First-principles data

Calculations on F on C's site next to N on C's site in 4H-SiC (space group P63mc) (4H polytype, charge +1, spin 1/2, on the hexagonal site of C and the quasi-cubic site of C, about C1 symmetry, nucleus: C with 4 Si at 1.88 to 1.91 Å, 4.87 Å from the atom with the most spin) with DD-PBE0 on HSE06 geometries (remark: this charge is never the stable one) yield a carbon-13 contact hyperfine coupling of 26.0 MHz, an anisotropic ¹³C HFC A<sub>aniso</sub> (A∥ = A<sub>iso</sub> + 2A_aniso) of 3.48 MHz and an atomic spin population (Voronoi partitioning) of 0.033 electrons.